First-principles data

At the vdW-DF-cx level, Cr₆AlP in Pm3̄ shows a density of states within about 0.2 eV of the Fermi level of 0.655 states/eV per atom.

At the HSE06 level, Co2PtAl3 in Cmmm shows a density of states within about 0.2 eV of the Fermi level of 0.226 states/eV per atom.

According to BEEF-vdW, B11 TiAu (biaxially strained by -1% in the (001) plane) has a density of states within about 0.2 eV of the Fermi level of 0.525 states/eV per atom, a mean Fermi velocity of 4.030 10⁵ m/s, an energy relative to the unstrained cell of 1.575 meV/atom and a mean in-plane stress, positive in tension of -1.332 GPa.

According to MS2, Cu3Au-type Ni₃In (shear strain of +4.5% between the [001] and [110] directions) has a density of states within about 0.2 eV of the Fermi level of 0.553 states/eV per atom, a mean Fermi velocity of 3.247 10⁵ m/s, a spin polarisation near the Fermi level of -46.63 % and a largest spin moment on one atom of 0.414 μB.